Simulation summary

Q: What does optB86b-vdW give for AlIn2GaTe2SeS in Cm (remark: doubtful: it includes the strain energy of another functional's geometry)?
A: The energy of formation is -0.44 eV/atom.

Task: estimate the vdW-DF3-opt1 result for SrCd$_2$O$_3$ in Cmmm, no. 65.
Answer: density of states within about 0.2 eV of the Fermi level 0.143 states/eV per atom